DFT results

r²SCAN+rVV10 with HSE06 band edges run on orthorhombic ordered ZnTe0.8S0.2 (Imm2, #44), Eu-on-Zn substitution, Wyckoff 2a (0, 0, 0), at the chemical potential limit that most favors the defect finished: midgap formation energy = 0.80 eV
r²SCAN+rVV10 with HSE06 band edges run on cubic BeCd3Te4 (P-43m, #215), Be self-interstitial, optimal growth conditions for forming the defect finished: midgap formation energy = 2.05 eV
r²SCAN with HSE06 band edges run on orthorhombic silver thiogallate, Sr-on-Ag substitution, optimal growth conditions for forming the defect finished: midgap formation energy = 1.22 eV
r²SCAN+rVV10 with HSE06 band edges run on tetragonal BiFS2Sr (P4/nmm, #129), F antisite on the S site, 2c site at fractional coordinates (0.25, 0.25, 0.81), growth optimized for forming this defect (remark: further charges may be stable; By its imaginary polar vibration the perfect crystal would distort at 0 K, and these numbers are for the undistorted form) finished: midgap formation energy = 0.27 eV